At the r2SCAN level, PuNi3-type NdIr<sub>3</sub> shows a real part of the dielectric constant at a wavelength of 633 nm of -8.3 and an imaginary part of the dielectric function at 633 nm of 31.

At the r2SCAN level, hexagonal Zr<sub>3</sub>Ni<sub>2</sub>RuGa<sub>3</sub> (P-62m) shows a real part of the dielectric constant at a wavelength of 633 nm of 14 and an imaginary part of the dielectric function at 633 nm of 19.

According to r2SCAN, SrLaSi3 (Cmcm) has a real part of the dielectric constant at a wavelength of 633 nm of 0.04 and an imaginary part of the dielectric function at 633 nm of 10.

According to r2SCAN, orthorhombic Y<sub>2</sub>AuSe (Cmcm) has a real part of the dielectric constant at a wavelength of 633 nm of -3.4 and an imaginary part of the dielectric function at 633 nm of 9.1.

At the r2SCAN level, monoclinic Ca<sub>3</sub>MgCu (P2<sub>1</sub>/m) shows a real part of the dielectric constant at a wavelength of 633 nm of -10 and an imaginary part of the dielectric function at 633 nm of 5.2.

According to r2SCAN, hexagonal Mg<sub>3</sub>ZnAl<sub>3</sub>Ge<sub>2</sub> (P-62m) has a real part of the dielectric constant at a wavelength of 633 nm of 6.5 and an imaginary part of the dielectric function at 633 nm of 41.

At the r2SCAN level, tetragonal MgZr<sub>4</sub>Zn (P4/mmm) shows a real part of the dielectric constant at a wavelength of 633 nm of -3.0 and an imaginary part of the dielectric function at 633 nm of 24.

At the r2SCAN level, trigonal SrMgAg<sub>2</sub>Al<sub>2</sub> (P-3m1) shows a real part of the dielectric constant at a wavelength of 633 nm of -5.4 and an imaginary part of the dielectric function at 633 nm of 19.

At the r2SCAN level, orthorhombic Rh<sub>5</sub>Al<sub>2</sub>As (Pbam) shows a real part of the dielectric constant at a wavelength of 633 nm of 4.2 and an imaginary part of the dielectric function at 633 nm of 30.

According to r2SCAN, Mg2ZrPt9 (P4/mmm) has a real part of the dielectric constant at a wavelength of 633 nm of 11 and an imaginary part of the dielectric function at 633 nm of 29.

At the r2SCAN level, CaFeSi (P4/nmm) shows a real part of the dielectric constant at a wavelength of 633 nm of 1.3 and an imaginary part of the dielectric function at 633 nm of 19.

At the r2SCAN level, tetragonal YRuRhSi<sub>2</sub> (I-4m2) shows a real part of the dielectric constant at a wavelength of 633 nm of 2.8 and an imaginary part of the dielectric function at 633 nm of 18.